DFT results

Rh(111) surface under thermal ALD of Rh with RhH(PF<sub>3</sub>)<sub>4</sub>, CH<sub>3</sub>CH<sub>2</sub>I and H<sub>2</sub> supplied in turn, doses: 10 Pa for 2 s then 100 Pa for 10 s then 100 Pa for 10 s, with 5 s purges; a mean-field microkinetic model on rev-vdW-DF2 (worse than guessing on published processes) (remark: this model missed its lab check; no growth of Rh, with solid Rh2P favoured; that may be false, as this functional puts deposition too far uphill; the precursor alone deposits more if its residues can form a compound; not yet steady; a gap in growth may be false, as a full layer can jam in the model); net Rh gain per ALD cycle at a substrate temperature of 200 °C 0.012 atoms/nm²